formula & symmetry & system & functional & remark & substitution energy [eV] \\
\hline
Cd$_{3}$SeTe$_{2}$ & P3m1 & Cl dopant on a Se site (ClSe) (site 1 of 2), 1 in 6 & DFT (PBE) & doubtful: it includes the strain energy of another functional's geometry & 0.20 \\